Compound	Case	Functional	IAO partial charge of La [e]	Mean IAO partial charge per coordinated HO2 [e]	Average IAO charge per water ligand [e]	Partial charge on the hydroxide ligand from intrinsic atomic orbital analysis [e]	IAO partial charge of the most positively charged hydrogen atom [e]
aqueous [La(HO2)2(OH)(H2O)3]	roughly dodecahedral, singlet, ligand bound by 2 O and 2 OH, protonated at coordinated O ×2; ligand, in any protonation state: peroxide	ωB97M-V/SMD//B3LYP-D4 with no outer waters	1.73	-0.63	0.04	-0.58	0.428